DFT results

1T-titanium diselenide, Sn_Se center, 1/18 substitution by LDA => N(E) within ~0.4 eV of EF 0.556 states/eV per atom
Cd3ZnSn2O8 [Imm2], Ga substituting for Sn, 1 in 4 by HSE12s => calculated widest band gap in the vicinity of the Fermi level 1.765 eV, calculated HOMO-LUMO gap 0.000 eV, total spin magnetic moment of the cell 1 Bohr magnetons, largest on-site spin moment 0.231 Bohr magnetons
Pt₇In [Fm-3m], Pb_In center, 1/4 substitution by rev-vdW-DF2 => N(E) within ~0.4 eV of EF 1.039 states/eV per atom
InAlPAs [P222₁] by HSE06 => crystal density 4.266 g/cm³, mean nearest-neighbor separation 2.454 angstrom, unit cell dimension a 5.775 angstrom, lattice constant b 5.786 angstrom, c-axis lattice parameter 5.771 angstrom, average distance between Al and its 4 nearest neighbours 2.432 angstrom
CoPtNi₂ [I-4m2] by EAM (force field) => volume 11.6 Å³ per atom
Cs4RuO4 [C2/m], (010) surface, 13.2 Å film by r²SCAN => largest on-site spin moment 1.124 Bohr magnetons
CuSO₄ (copper(II) sulfate) [P-42c] by HSEsol => largest on-site spin moment 0.808 Bohr magnetons [expt.: CuSO4 (Pnma): ordered moment = 0.83 μB (for Cu, 4.2 K)]
HfTiSnS₆ [Cm] by LDA => ΔE_mix vs. C2/m HfSn₂S₆ and C2/m HfTi₂S₆ 20.73 meV per atom, direction-averaged hole mass mh (harmonic mean) 0.823 m₀